Calculated properties

When F on O's site next to Y on Zr's site in monoclinic ZrO2 [P21/c] (charge +1, spin 1/2, on the O site with 3 Zr at a mean 2.09 Å, about C1 symmetry, nucleus: Zr with 7 O at 2.05 to 2.28 Å, 2.18 Å from the atom with the most spin) is calculated with DD-PBE0 on HSE06 geometries (remark: the isotropic part lacks core polarization), the b(⁹¹Zr) (axial hf coupling, A∥ = a + 2b) is 0.53 MHz.
We ran r²SCAN on HSE06 geometries on a substitutional Zr impurity at the Al site neighboring a substitutional La impurity at the Al site in corundum (Al₂O₃) (charge +2, spin 1/2, about C1 symmetry, nucleus: Zr with 6 O at 2.00 to 2.10 Å, part of the defect, 5.41 Å from the atom with the most spin) (remark: the isotropic part lacks core polarization; in a test radical the isotropic part was over 25% off the all-electron value) and found that its b(⁹¹Zr) (axial hf coupling, A∥ = a + 2b) is -0.05 MHz.
We ran r²SCAN on HSE06 geometries on a substitutional Al impurity at the Zr site neighboring a substitutional Al impurity at the Zr site in HfZrO₄ [#7] (polar orthorhombic phase, Hf and Zr in alternate (001) planes, charge -1, spin 1/2, about C1 symmetry, nucleus: Zr with 7 O at 2.04 to 2.32 Å, 3.55 Å from the atom with the most spin) (remark: this charge is never the stable one; the isotropic part lacks core polarization; in a test radical the isotropic part was over 25% off the all-electron value) and found that its b(⁹¹Zr) (axial hf coupling, A∥ = a + 2b) is -0.55 MHz.
When Ca on Al's site next to Zr on Al's site in wurtzite AlN [P63mc] (charge +1, spin 1/2, about C1 symmetry, nucleus: Zr with 4 N at 1.99 to 2.07 Å, part of the defect, 4.73 Å from the atom with the most spin) is calculated with HSE (remark: the isotropic part lacks core polarization), the b(⁹¹Zr) (axial hf coupling, A∥ = a + 2b) is -0.06 MHz.
We ran PBEsol on HSE06 geometries on a substitutional La impurity at the Zr site in zircon-type ZrSiO₄ (charge +1, spin 1, about C1 symmetry, nucleus: Zr with 8 O at 2.05 to 2.31 Å, 2.11 Å from the atom with the most spin) (remark: the defect's images may have set the spin's place; the isotropic part lacks core polarization) and found that its b(⁹¹Zr) (axial hf coupling, A∥ = a + 2b) is 0.17 MHz.